DFT results

crystal; system; method; remark; result
hydroxylated β-Ga₂O₃(010) with 5.8 terminal and 5.8 bridging OH/nm²; "reaction O-H* + O-Ga(OH)2* → (O)2Ga(OH)* + H2O (condensation; following O-H* + GaMe3 → O-GaMe2* + CH4 and then O-GaMe2* + H2O → O-GaMe(OH)* + CH4 and then O-GaMe(OH)* + H2O → O-Ga(OH)2* + CH4; the grafted Ga is bonded to one O and one OH of the surface), periodic surface cell, 1.37 nm²"; r2SCAN+rVV10; -; "TS distance between the H and O atoms that become bonded 1.30 Å; TS distance between the Ga and O atoms that become bonded 1.87 Å; transition-state interatomic distance of the O–H bond broken in the reaction 1.14 Å; transition-state interatomic distance of the Ga–O bond broken in the reaction 1.93 Å; lower bound on the TS imaginary frequency 126 cm⁻¹"
rutile TiO₂(110), clean surface; reaction NH3 → NH2* + H* (dissociative adsorption), periodic surface cell, 1.15 nm²; r2SCAN+rVV10; sensitive to the slab's thickness; "TS distance between the H and O atoms that become bonded 1.09 Å; TS distance between the N and Ti atoms that become bonded 2.00 Å; transition-state interatomic distance of the H–N bond broken in the reaction 1.51 Å; lower bound on the TS imaginary frequency 298 cm⁻¹"
α-cristobalite SiO2(101) with 4.9 single silanols per nm²; "reaction O-VO(OiPr)2* + H → O-VO(OiPr)* + iPrOH (ligand's removal by a hydrogen atom; following O-H* + VO(OiPr)3 → O-VO(OiPr)2* + iPrOH; the grafted V is bonded to one O of the surface), 1.63 nm² cell"; r2SCAN+rVV10; -; "TS distance between the H and O atoms that become bonded 1.61 Å; transition-state interatomic distance of the V–O bond broken in the reaction 1.78 Å; lower bound on the TS imaginary frequency 918 cm⁻¹"
unpassivated TiN(100) surface; reaction H2O → OH* + H* (dissociative adsorption), periodic surface cell, 1.16 nm²; r2SCAN+rVV10; its electronic state is in doubt; "transition-state interatomic distance of the H–O bond broken in the reaction 1.28 Å; lower bound on the TS imaginary frequency 1113 cm⁻¹"